Simulation summary

With r²SCAN, we obtain for the (110) face of FeNTi₃ (No. 63) (11.4 Å film) a density of states N(E) averaged over approximately EF ± 0.2 eV of 0.727 states/eV per atom.
With r²SCAN, we obtain for the neutral Rh vacancy (site 2 of 2) in FeNbRh₆ (No. 123) (32-atom cell, from the pure elements) an E_f of 2.53 eV.